r²SCAN+rVV10 predicts that AuSbP2F12 (space group P21/c) has a Vzz(Sb) of 1.46 ×10²¹ V/m², an EFG asymmetry (Sb) of 0.90, a magnitude of the Sb quadrupole coupling constant of 19.2 MHz, a highest nuclear quadrupole resonance frequency of antimony of 5.15 MHz, a Vzz(P) of -12.7 ×10²¹ V/m² and an EFG asymmetry (P) of 0.02. r²SCAN+U gives KCrF6 (space group R-3) an ab-plane effective electron mass of 12 m0 and an electron effective mass along [001] of 16 m0. DFT (r2SCAN) gives Cu3NiLa2Si4 (space group P-4m2) a B0 of 118 GPa. DFT (r2SCAN) predicts that Al3Cu2Ca (space group Cmcm) has an E_form of -0.34 eV per atom. r²SCAN+rVV10 shifted to the HSE06 gap predicts that ThCs2I6 (space group Fm-3m) has a n(0) of 1.99, a high-frequency dielectric constant of 3.95, a RI at 589 nm of 2.07, an Abbe's number of 16, a threshold energy for direct absorption of 1 per micrometer of 4.04 eV and a calculated offset of the absorption onset above the band gap of 0.21 eV. r²SCAN+U+rVV10 predicts that FeTlKCl5 (space group C2/c) has a Nv at 300 K of 4.7e+20 per cm³ and a ΔE to next VB (same spin) of 0.00 eV. DFT (r2SCAN) predicts that Sn4Au3PtSr2 (space group P-4m2) has an absorption cross section per unit volume of a small sphere in water from 400 to 700 nm of 23 μm²/μm³ and an absorption cross section per unit volume of a small sphere in water from 700 to 1350 nm of 6.0 μm²/μm³. r²SCAN+rVV10 gives Cs4AsBr (space group C2/c) a volume per atom of 50.1 Å3/atom. r²SCAN+rVV10 predicts that K2Bi2SnS6 (space group C2/m) has a nearest-neighbour Sn–S distance of 2.55 Å, a nearest-neighbour Bi–S distance of 2.80 Å and a nearest-neighbour K–S distance of 3.16 Å. DFT (r2SCAN) predicts that ScCoGe (space group P4/nmm) has a maximum ρλ over the transport axes of 27.2 ×10⁻¹⁶ Ω m². DFT (r2SCAN) gives Nb6SrK2Cl18 (space group R-3) an electron effective mass of 22.00 m0. DFT (r2SCAN) predicts that Ga2AuCa (space group Cmcm) has a gold 5d occupation number per atom of 9.6, an occupied Au 5d band centre relative to EF of -5.18 eV, a gallium 4s occupation number per atom of 1.3, an occupied Ga 4s band centre relative to EF of -6.43 eV, a gallium 4p occupation number per atom of 2.5 and an occupied Ga 4p band centre relative to EF of -2.99 eV. DFT (r2SCAN) predicts that BiI3O9 (space group P21/c) has a valence-band separation Ev1 − Ev2 of 0.00 eV. DFT (r2SCAN) predicts that Zn3IrZr4 (space group Pmmm) has a B0 of 130 GPa. DFT (r2SCAN) gives Pt4Zn3Al (space group I4/mmm) (remark: metallic, and in good metals electrons carry most of the heat) a Pugh's ratio B/G of 2.48, a compressional wave velocity of 4.58 km s⁻¹, a transverse wave speed cT of 2.34 km s⁻¹, an average acoustic velocity of 2.63 km s⁻¹, a TD of 323 K and a minimum lattice contribution to the thermal conductivity of 0.88 W/(m K). r²SCAN+rVV10 shifted to the HSE06 gap gives C13H9BrF5N (space group Pc) a refractive index along the b axis at 589 nm of 1.65, a refractive index at 25° from [001] at a wavelength of 589 nm of 1.68 and an index of refraction at 589 nm along a principal axis tilted 35° from a of 1.83. hybrid DFT (HSE06) predicts that Pa3PtCs2O12 (space group R-3m) has a calculated bandgap of 0.75 eV. r²SCAN+rVV10 gives C26H22N6S8 (space group P-1) a reflectivity (450 nm) of 11 %, a reflectivity (550 nm) of 9 %, a reflectivity (633 nm) of 16 % and a reflectivity (650 nm) of 15 %. DFT (r2SCAN) gives InAsO3 (space group R3m) a Pugh's ratio B/G of 3.54, a compressional wave velocity of 4.91 km s⁻¹, a transverse wave speed cT of 2.23 km s⁻¹, an average acoustic velocity of 2.51 km s⁻¹, a TD of 299 K and a minimum lattice contribution to the thermal conductivity of 0.84 W/(m K). r²SCAN+rVV10 gives AuY4Te3 (space group Cmmm) an elastic constant C44 of 16.5 GPa, an elastic constant C55 of 59.6 GPa and an elastic constant C66 of 20.8 GPa. DFT (r2SCAN) gives Zn3Au8Ba3 (space group C2/m) a total DOS at the Fermi energy calculated with SOC of 0.34 per eV per atom. DFT (r2SCAN) predicts that Zn8Ni4Mg (space group I4/mmm) has a maximum ρλ over the transport axes of 16.3 ×10⁻¹⁶ Ω m². hybrid DFT (HSE06) predicts that AcIBr2 (space group Cmcm) has a calculated bandgap of 3.80 eV. DFT (r2SCAN) gives Cu4Zn2Ge (space group Cmmm) a Cu 3d partial density of states at the Fermi level per eV per Cu atom of 0.11, a Zn 3d partial density of states at the Fermi level per eV per Zn atom of 0.007, a Ge 4s partial density of states at the Fermi level per eV per Ge atom of 0.051 and a Ge 4p partial density of states at the Fermi level per eV per Ge atom of 0.53.